DFT results

Ca3Tl2O6 (space group #5)
functional: r2SCAN
net magnetic moment: 0.00 μB per atom

BaPdH2 (space group P4/mmm)
functional: r2SCAN
net magnetic moment: 0.00 μB per atom

ThBa2As2 (space group #164)
functional: PBEsol
net magnetic moment: 0.00 μB per atom

BeCuSeI (space group #115)
functional: r2SCAN+rVV10
net magnetic moment: 0.00 μB per atom

Al3GaSb4 (space group #215)
functional: r2SCAN+D4
net magnetic moment: 0.00 μB per atom

GaPtZr (space group #189)
functional: r2SCAN
net magnetic moment: 0.00 μB per atom

Sn2KH (space group #156)
functional: r2SCAN+rVV10
net magnetic moment: 0.00 μB per atom

cubic strontium fluoride (space group #225)
functional: r2SCAN+rVV10
net magnetic moment: 0.00 μB per atom

HgYP3O9 (space group #188)
functional: r2SCAN
net magnetic moment: 0.00 μB per atom

thallium trichloride (TlCl3) (space group #12)
functional: r2SCAN+rVV10
net magnetic moment: 0.00 μB per atom

Bi2Ba (space group #63)
functional: r2SCAN+rVV10
net magnetic moment: 0.00 μB per atom

Rh2YSi2 (space group #139)
functional: r2SCAN
net magnetic moment: 0.00 μB per atom

Ta3BSe (space group #63)
functional: r2SCAN+rVV10
net magnetic moment: 0.00 μB per atom

Ni4ThCa (space group #191)
functional: r2SCAN
remark: the magnetic order is undecided
net magnetic moment: 0.00 μB per atom

PtCuSbS2 (space group #36)
functional: r2SCAN
net magnetic moment: 0.00 μB per atom

β-MgPd3 (space group Pm-3m)
functional: BEEF-vdW
net magnetic moment: 0.00 μB per atom